Task: estimate the PBEsol+DMFT result for Ti substituting for In (4-fold site) in CaMnIn4S8 (space group R3m) (1 in 8) (remark: not the ground state).
Answer: maximum dynamically screened moment of a d shell in the paramagnetic state 4.514 μB and largest unscreened (instantaneous) d-shell local moment 4.556 μB

Q: What does r2SCAN+SOC give for a La-on-Ti substitution in B2 RuTi (space group Pm-3m, no. 221) (x_La = 25%)?
A: The mean density of states in a window of roughly ±0.4 eV centred on EF is 0.486 states/eV per atom.

Q: What does r2SCAN+rVV10 give for FePdNi6 (space group P-6m2)?
A: The mean density of states in a window of roughly ±0.4 eV centred on EF is 1.030 states/eV per atom, the near-EF spin polarization is -71.01 % and the maximum atom-resolved spin moment is 3.237 μB.

Q: What does SOGGA give for Si2CGe (space group Cm, no. 8)?
A: The mean density of states in a window of roughly ±0.4 eV centred on EF is 0.172 states/eV per atom.